Calculated properties

transition-state theory on rev-vdW-DF2 on r2SCAN+rVV10 geometries run on a-Nb2O5, one Kr atom (remark: not checked against measurements; a learned potential made the glass; uncertain by an order of magnitude or more; a real film may be far more permeable; in some cells one of the path's saddles is unconfirmed, so the barrier may be too low, or the gas only turns or shifts at the saddle) finished: 5-cell median of log₁₀ permeability at 25 °C in the dilute limit, with permeability in mol·m/(m²·s·Pa) = -59.3, 5-cell median of log₁₀ permeability at 200 °C in the dilute limit, with permeability in mol·m/(m²·s·Pa) = -42.7, 5-cell median of log₁₀ permeability at 400 °C in the dilute limit, with permeability in mol·m/(m²·s·Pa) = -34.3
r2SCAN+SOC run on InPd2 (space group Pnma) (remark: not checked against measurements) finished: total Fermi surface area, summed over both spins = 23.5 Å⁻², ⟨v_F⟩ = 7.15 ×10⁵ m/s, density of states at the Fermi level = 0.409 states/(eV atom)